Computed values

| formula | symmetry | method | result |
|---|---|---|---|
| CdMgAl3GaO8 | R3m | LDA | energy of mixing from CdMgGa4O8 and CdMgAl4O8 in the F-43m structure 3.442 meV/atom |
| GaAlIn2S6 | R3 | GGA-PBE | volume 20 Å³/atom |